Simulation summary

HSE06 gives the (110) surface of ZrAuGa [Pnma] (6.9 Å film) a workfunction of 4.11 eV.
r²SCAN+SOC gives a (110)-oriented surface of MgTi₂Nb [P4/mmm] (11.7 Å film) a workfunction of 4.27 eV.
HSEsol gives the (101) surface of CaLa4Y [P4/mmm] (10.7 Å film) a workfunction of 2.89 eV.
HSE06 gives a (001)-oriented surface of Nb₄Ru₅Ir [P1̄] (12.2 Å film) a workfunction of 3.92 eV.
HISS predicts that the (010) surface of CaScNi2Al4 [Amm2] (6.0 Å film) has a workfunction of 3.80 eV.
PBEsol predicts that a (110)-oriented surface of Ba₄AuAg₂ [C2/m] (13.8 Å film) has a workfunction of 2.41 eV.
SG4 predicts that the (100) surface of V8W [I4/mmm] (8.9 Å film) has a workfunction of 3.69 eV.
PBEsol gives a (100)-oriented surface of BaIn₂Ga₂ [I4/mmm] (7.1 Å film) a workfunction of 3.85 eV.
HSE06 gives a (100)-oriented surface of Ir₃CuZn₄ [I4/mmm] (8.4 Å film) a workfunction of 4.72 eV.
r²SCAN+D3(BJ) predicts that a (100)-oriented surface of RhIr₂Te₆ [C2/m] (10.0 Å film) has a workfunction of 4.81 eV.
HSE06 predicts that the (100) surface of LaCoNiAs2 [I-4m2] (8.1 Å film) (remark: doubtful) has a workfunction of 4.10 eV.
r2SCAN gives a (100)-oriented surface of Zr₂PtSi₂Ge [Pmn2₁] (4.0 Å film) a workfunction of 4.64 eV.
r2SCAN predicts that a free-standing 2D crystal of MoVTe₄ [Cm] (3 layers) (remark: doubtful) has a workfunction of 4.90 eV.
PBEsol gives a (101)-oriented surface of LaTa₂Fe₃ [P4/mmm] (11.6 Å film) a workfunction of 3.69 eV.
PBEsol gives the (101) surface of U2BiN2 [I4/mmm] (11.0 Å film) a workfunction of 2.45 eV.
r2SCAN predicts that a (100)-oriented surface of Pd₅In₂Ge [Pbam] (5.6 Å film) has a workfunction of 4.54 eV.